DFT results

Within a mean-field microkinetic model on RPBE//rev-vdW-DF2 (worse than guessing on published processes), thermal atomic layer deposition of RuAl from RuH<sub>2</sub>(PF<sub>3</sub>)<sub>4</sub>, followed by Al(CH<sub>3</sub>)<sub>3</sub> and then H<sub>2</sub>, on the Al-terminated RuAl(100) surface (doses: 10 Pa for 2 s then 100 Pa for 10 s then 100 Pa for 10 s, with 5 s purges) (remark: this model missed its lab check; growth from the precursor alone may be false; no growth of RuAl, with solid C favoured; that may be false, as this functional puts deposition too far uphill; not yet steady) is found to have a net Al growth per cycle at 200 °C of 0.00 atoms/nm² and a net Ru growth per cycle at 200 °C of 0.00 atoms/nm².

Within a mean-field microkinetic model on r2SCAN+rVV10//rev-vdW-DF2 (worse than guessing on published processes), the CoAl film grown by thermal ALD from sequential Co(CH<sub>2</sub>CHCH<sub>2</sub>)(CO)<sub>3</sub> and Al(CH<sub>3</sub>)<sub>3</sub> exposures, in that order, on Al/Co-terminated CoAl(110) (doses: 10 Pa for 2 s then 100 Pa for 10 s, with 5 s purges) (remark: this model missed its lab check; growth from the precursor alone may be false; the model has no sink for the precursor's carbon, so any that stays limits growth; the slab's lower magnetic state isn't used; unlimited, CVD-like growth from an endless supply of gas, with solid C favoured) is found to have a net Al growth per cycle at 300 °C of 3.2 atoms/nm² and a net Co growth per cycle at 300 °C of 2.2 atoms/nm².

thermal atomic layer deposition of Al3Sc from ScCl3, followed by AlCl3 and then H2, on the mixed Al/Sc-terminated Al3Sc(111) surface (doses: 10 Pa for 2 s then 100 Pa for 10 s then 100 Pa for 10 s, with 5 s purges) was studied in a mean-field microkinetic model on r2SCAN+rVV10//rev-vdW-DF2 (worse than guessing on published processes) (remark: this model missed its lab check; saturation is unsure, as dense layers rebuild the surface; no growth of Al3Sc, with solid ScCl3 favoured; that may be false, as this functional puts deposition too far uphill), where its net Al growth per cycle at 100 °C equals 0.00 atoms/nm², its net Sc growth per cycle at 100 °C equals 0.00 atoms/nm², its net Al growth per cycle at 200 °C equals 0.00 atoms/nm² and its net Sc growth per cycle at 200 °C equals 0.00 atoms/nm².

thermal atomic layer deposition of Al<sub>3</sub>Ti from TiCl<sub>4</sub>, followed by Al(CH<sub>3</sub>)<sub>2</sub>Cl and then H<sub>2</sub>, on the Al-terminated Al<sub>3</sub>Ti(110) surface (doses: 10 Pa for 2 s then 100 Pa for 10 s then 100 Pa for 10 s, with 5 s purges) was studied in a mean-field microkinetic model on RPBE//rev-vdW-DF2 (worse than guessing on published processes) (remark: this model missed its lab check; saturation is unsure, as dense layers rebuild the surface; no growth of Al3Ti; that may be false, as this functional puts deposition too far uphill; not yet steady), where its net Al growth per cycle at 100 °C equals -0.054 atoms/nm² and its net Ti growth per cycle at 100 °C equals 0.00 atoms/nm².